According to DFT-r2SCAN, an In atom (neighbours O at 2.07, 2.09, 2.09 and 2.10 Å; nearest metal Ga at 3.17 Å; 2.27 Å from the defect) at an O vacancy (charge +1; the missing O was bonded to 2 In and 1 Ga; nearest metals Ga at 2.0 Å, In at 2.3 Å, In at 2.6 Å, Zn at 2.8 Å and In at 3.1 Å) in amorphous InGaZnO4 (cooled at 270 K/ps) (remark: not checked against measurements; a learned potential made the glass; this method's Ga and In couplings were 30 to 70% too small in two measured radicals; the isotropic part lacks core polarization; this form is never the stable one in HSE06) has a ¹¹⁵In Fermi contact hyperfine coupling of 971 MHz, a principal hyperfine parameter A_ii of ¹¹⁵In (smallest in magnitude) of 931 MHz, a ¹¹⁵In A-tensor principal value (middle by absolute value) of 934 MHz and a principal ¹¹⁵In hyperfine coupling constant of greatest magnitude of 1048 MHz.